BeZn2TeSe2 (Cm) / GGA-PBEsol / relative permittivity ε_r (electronic contribution, averaged over directions): 7.515 / directionally averaged long-wavelength refractive index: 2.741
BeCu2I4 (I-42m) / SG4 / relative permittivity ε_r (electronic contribution, averaged over directions): 5.190 / directionally averaged long-wavelength refractive index: 2.278 / optical birefringence (extraordinary minus ordinary): -0.007
BaSrGe2N4 (I-4) / GGA-PBEsol / relative permittivity ε_r (electronic contribution, averaged over directions): 6.146 / directionally averaged long-wavelength refractive index: 2.479 / optical birefringence (extraordinary minus ordinary): -0.130
Ga2AlPAs2 (Imm2) / GGA-PBEsol (remark: doubtful) / relative permittivity ε_r (electronic contribution, averaged over directions): 11.53 / directionally averaged long-wavelength refractive index: 3.396
KLiTlSb (R3m) / N12 (remark: doubtful) / relative permittivity ε_r (electronic contribution, averaged over directions): 12.11 / directionally averaged long-wavelength refractive index: 3.480
Al4ZrSiO10 (Amm2) / GGA-PBEsol / relative permittivity ε_r (electronic contribution, averaged over directions): 3.454 / directionally averaged long-wavelength refractive index: 1.859
MgZnAgF5 (Cmc2_1) / GGA-PBEsol / relative permittivity ε_r (electronic contribution, averaged over directions): 2.604 / directionally averaged long-wavelength refractive index: 1.614
LiAlO2 (R3m) / GGA-PBEsol / relative permittivity ε_r (electronic contribution, averaged over directions): 3.123 / directionally averaged long-wavelength refractive index: 1.767 / optical birefringence (extraordinary minus ordinary): -0.063 [experiment: LiAlO2 (phase not stated): refractive index 1.606 (at 589 nm, along c)]
Cu2In2S3Te (C2) / AK13 (remark: doubtful) / relative permittivity ε_r (electronic contribution, averaged over directions): 8.111 / directionally averaged long-wavelength refractive index: 2.848
Fr2Li2ZnHgSe4 (C222) / GGA-PBEsol (remark: doubtful) / relative permittivity ε_r (electronic contribution, averaged over directions): 6.352 / directionally averaged long-wavelength refractive index: 2.520
magnesium aluminium oxide (R3m) / GGA-PBEsol / relative permittivity ε_r (electronic contribution, averaged over directions): 3.177 / directionally averaged long-wavelength refractive index: 1.782 / optical birefringence (extraordinary minus ordinary): -0.004 [experiment: MgAl2O4 (Fd-3m): electronic permittivity 3 (from n squared); MgAl2O4 (spinel, Fd-3m): refractive index 1.723 (at 589 nm)]
GaAl4P4As (Imm2) / GGA-PBEsol (remark: doubtful) / relative permittivity ε_r (electronic contribution, averaged over directions): 9.040 / directionally averaged long-wavelength refractive index: 3.007
Zn2GaPN4 (Pmn2_1) / GGA-PBEsol / relative permittivity ε_r (electronic contribution, averaged over directions): 5.503 / directionally averaged long-wavelength refractive index: 2.346
AlPSiS (P3m1) / HLE16 / relative permittivity ε_r (electronic contribution, averaged over directions): 5.721 / directionally averaged long-wavelength refractive index: 2.392 / optical birefringence (extraordinary minus ordinary): -0.606
BaLaNO (Pmc2_1) / HLE16 / relative permittivity ε_r (electronic contribution, averaged over directions): 4.503 / directionally averaged long-wavelength refractive index: 2.122
NaLiTeF6 (P312) / GGA-PBEsol / relative permittivity ε_r (electronic contribution, averaged over directions): 2.478 / directionally averaged long-wavelength refractive index: 1.574